DFT results

Ni6InAs [P4/mmm], -1.5% biaxial strain in (001), no Poisson relaxation by MACE-MPA-0 (machine-learned potential) => strain-induced change in total energy 6.829 meV/atom, average in-plane normal stress (+ tensile, − compressive) -6.156 GPa
Ti3AlC2 [P6_3/mmc], -1% (0001) biaxial strain by r2SCAN => strain-induced change in total energy 3.498 meV/atom, average in-plane normal stress (+ tensile, − compressive) -4.390 GPa
YScInN3 [Imm2], +3.6% shear strain between [001] and [100] by PET-OMat-S (machine-learned potential) => strain-induced change in total energy 3.151 meV/atom, shear stress σs 2.063 GPa
CoWP [Pnma], -0.5% strain applied along the [010] axis by CHGNet 0.3.0 (machine-learned potential) (remark: doubtful: it relaxed to a cell whose proportions differ from the given one's by over 8%) => strain-induced change in total energy 0.019 meV/atom, uniaxial stress (tension positive) -0.197 GPa
ordered Mg0.5Hg0.5In2S4 [F-43m], +1.5% (110) biaxial strain by MACE-MPA-0 (machine-learned potential) => strain-induced change in total energy 3.356 meV/atom, average in-plane normal stress (+ tensile, − compressive) 1.521 GPa
ordered Ga0.25Al0.75N [P-43m], +2% (001) biaxial strain by WC => strain-induced change in total energy 6.618 meV/atom, average in-plane normal stress (+ tensile, − compressive) 4.916 GPa
Cu2O [Pn-3m], +2.4% biaxial strain in the (001) plane, other dimensions held by PBEsol => strain-induced change in total energy 9.327 meV/atom
YLuO3 [P3m1], +3.6% biaxial strain in (0001), no Poisson relaxation by PET-OMAD-S (machine-learned potential) => strain-induced change in total energy 44.21 meV/atom, average in-plane normal stress (+ tensile, − compressive) 10.08 GPa
Be2C [Fm-3m], +0.8% biaxial strain in the (110) plane by LDA => strain-induced change in total energy 1.077 meV/atom, average in-plane normal stress (+ tensile, − compressive) 4.514 GPa
ordered SnW0.5Mo0.5S4 [Pmm2], -4.5% biaxial strain in (100), no Poisson relaxation by rev-vdW-DF2 (remark: doubtful: it includes the strain energy of another functional's geometry) => strain-induced change in total energy 17.47 meV/atom
ordered CsSnCl1.5Br1.5 [P4mm], +1.6% (110) biaxial strain by PET-OMAD-S+D3(BJ) (machine-learned potential) => strain-induced change in total energy 2.151 meV/atom, average in-plane normal stress (+ tensile, − compressive) 0.608 GPa
AuCuSn2 [P-3m1], [1-100] axis strained by +1.5%, remaining dimensions unchanged by revPBE+D3(BJ) => strain-induced change in total energy 1.460 meV/atom, uniaxial stress (tension positive) 1.677 GPa
wurtzite ZnO, +0.75% (0001) biaxial strain by PBE+D3(BJ) => strain-induced change in total energy 0.750 meV/atom, average in-plane normal stress (+ tensile, − compressive) 1.520 GPa
α-Ga, -2% strain applied along the [010] axis by PET-OMat-S (machine-learned potential) => strain-induced change in total energy 1.931 meV/atom, uniaxial stress (tension positive) -1.479 GPa
ZrSn2PtSe8, 2D form, strained +2.25% along both in-plane axes by PBEsol => strain-induced change in total energy 8.379 meV/atom, mean in-plane stress (σxx + σyy)/2 (negative in compression) 1.500 N/m
CoNi3O4 [P2/m], +0.75% uniaxial strain along [100] by rigid-ion Morse (force field) => strain-induced change in total energy 0.444 meV/atom, uniaxial stress (tension positive) 2.046 GPa
Al3PAs2 [I-4m2], -0.75% uniaxial strain along [100] by GFN1-xTB (tight binding) => strain-induced change in total energy 0.336 meV/atom, uniaxial stress (tension positive) -0.674 GPa
SiGe [P-3m1], +2.4% biaxial strain in the (0001) plane by PBEsol => strain-induced change in total energy 14.44 meV/atom, average in-plane normal stress (+ tensile, − compressive) 4.277 GPa
EuTa2O6 [P4/mmm], -2.4% biaxial strain in (001), no Poisson relaxation by PET-OMat-S (machine-learned potential) => strain-induced change in total energy 25.80 meV/atom, average in-plane normal stress (+ tensile, − compressive) -13.00 GPa
ordered Sn0.5Si0.5S0.5Se1.5, 2D form, strained -1.2% along both in-plane axes by MACE-MPA-0 (machine-learned potential) => strain-induced change in total energy 3.624 meV/atom, mean in-plane stress (σxx + σyy)/2 (negative in compression) -1.309 N/m
Zr3Mo3GaSn [R3], [1-100] axis strained by +2.25%, remaining dimensions unchanged by MACE-MPA-0 (machine-learned potential) => strain-induced change in total energy 7.324 meV/atom, uniaxial stress (tension positive) 5.500 GPa
ordered In0.25Ga0.25Al0.5P [P3m1], -1.5% (0001) biaxial strain by PET-OMat-S (machine-learned potential) => strain-induced change in total energy 5.211 meV/atom, average in-plane normal stress (+ tensile, − compressive) -2.565 GPa
27R-SiC, +3.6% strain applied along the [1-100] axis by Tersoff (force field) => strain-induced change in total energy 19.68 meV/atom, uniaxial stress (tension positive) 17.13 GPa
Co2Ni2Cu4Al7 [P3m1], -1.2% (0001) biaxial strain by MACE-MPA-0 (machine-learned potential) => strain-induced change in total energy 3.319 meV/atom, average in-plane normal stress (+ tensile, − compressive) -3.194 GPa
Nb2SeTe3, sheet, +1.6% uniaxial strain along a shortest lattice vector, other dimensions held by PET-OMAD-S (machine-learned potential) => strain-induced change in total energy 1.695 meV/atom, 2D uniaxial stress σ (positive in tension) 0.824 N/m
LiInSn2O6 [Pmm2], -0.5% (001) biaxial strain by PBEsol => strain-induced change in total energy 0.579 meV/atom, average in-plane normal stress (+ tensile, − compressive) -1.108 GPa
SnGeSi2O8 [Pmmm], +1% biaxial strain in the (001) plane by rigid-ion Morse (force field) => strain-induced change in total energy 3.769 meV/atom, average in-plane normal stress (+ tensile, − compressive) 6.242 GPa
AlGaHfMoO8 [Cm], -1.2% (010) biaxial strain by vdW-DF-C09 => strain-induced change in total energy 3.741 meV/atom, average in-plane normal stress (+ tensile, − compressive) -4.093 GPa
BaSrHfTiO6 [Pmmm], -1% biaxial strain in the (100) plane by PET-OMAD-S (machine-learned potential) => strain-induced change in total energy 3.094 meV/atom, average in-plane normal stress (+ tensile, − compressive) -3.875 GPa
ordered Ba0.5Sr0.5TiO3 [P4/mmm], -1.5% strain applied along the [001] axis by PET-OMAD-S (machine-learned potential) => strain-induced change in total energy 2.361 meV/atom, uniaxial stress (tension positive) -4.218 GPa
VMoGe4 [P2_1/m], -3% strain applied along the [100] axis by SevenNet-0 (machine-learned potential) => strain-induced change in total energy 3.349 meV/atom, uniaxial stress (tension positive) -2.154 GPa
Nb2O5 [Pbam], +1% strain applied along the [010] axis by r2SCAN => strain-induced change in total energy 0.060 meV/atom, uniaxial stress (tension positive) 0.156 GPa